DFT (PBE) run on ordered Hf0.5Zr0.5O2 (P21), (001) slab, 10.6-Å-thick slab finished: mean NN distance = 2.047 Å, film thickness (nucleus to nucleus) = 9.809 Å, min. internuclear distance = 1.921 Å